Q: What does PBE give for TaWMo2P4 (tantalum tungsten molybdenum phosphide) (space group Cm) (ε_biax = -1% in the (100) plane)?
A: The mean atomic volume is 15 Å3/atom.

Task: estimate the PET-MAD-S 1.6+D3(BJ) (machine-learned potential) result for a 2D sheet of In3GaSe4 (indium gallium selenide) (+2% in-plane biaxial strain).
Answer: total energy per atom referenced to zero strain 6.171 meV atom⁻¹ and average in-plane stress (tensile positive) 1.400 N/m